First-principles data

[DFT-HSE06] O vacancy close to the o-HfO2(100)/a-SiO2 heterointerface, 0.3 Å from interface 1 on the o-HfO2 side, site with 2 Hf and 1 Si neighbours (remark: one site in one model; shallow levels aren't counted): favoured charge state with the Fermi level at the valence band edge of orthorhombic HfO2 = 2 e, equilibrium defect charge state for E_F at the orthorhombic HfO2 CBM = -2 e
[DFT-r2SCAN] an O vacancy near the interface of orthorhombic HfO2(100) on amorphous Al2O3, 1.9 Å into the amorphous Al2O3 from interface 2, at a site bonded to 3 Al (remark: one site in one model; shallow levels aren't counted; a lower structure may be missing): favoured charge state with the Fermi level at the valence band edge of orthorhombic HfO2 = 2 e, equilibrium defect charge state for E_F at the orthorhombic HfO2 CBM = 0.00 e